Calculations on Bi2Ti2O7 (space group P32) with r²SCANh yield a calculated minimum direct energy gap of 3.76 eV, a calculated E<sub>g</sub>^SOC of 3.61 eV, a density of 7.31 g/cm3 and a decomposition energy (negative if stable) of 23 meV/atom. When Bi2Ti2O7 (Fd-3m) is measured, the band gap is 3.0 eV. When Bi2Ti2O7 (pyrochlore, Fd-3m) is measured, the band gap is 2.8 eV (approximate). With r²SCANh, we obtain for MgTiMoO<sub>6</sub> (space group P3) a calculated minimum direct energy gap of 4.17 eV, a calculated E<sub>g</sub>^SOC of 4.12 eV, a density of 4.45 g/cm3 and a decomposition energy (negative if stable) of 83 meV/atom. With hybrid DFT (HSE06), we obtain for ordered SnTe<sub>0.5</sub>Se<sub>0.5</sub> (space group R3m) a calculated minimum direct energy gap of 0.24 eV. Calculations on CoFeO<sub>2</sub>(OH)<sub>2</sub> (space group C2/m) with hybrid DFT (HSE06) yield a calculated minimum direct energy gap of 2.68 eV.